Formula & Space group & Theory & Mass per unit volume [g/cm3] & E_hull (compound itself excluded from the hull) [meV/atom] & Atomisation energy per atom [eV per atom] \\
\hline
Zn3O2S & Cmc21 & r2SCAN+rVV10 & 5.21 & 42 & 3.70 \\